Calculated properties

1. trigonal Hg1 Te4 Zn3 in P3m1: DFT (LDA) theoretical smallest valence-to-conduction band gap at the same k-point 0.524 eV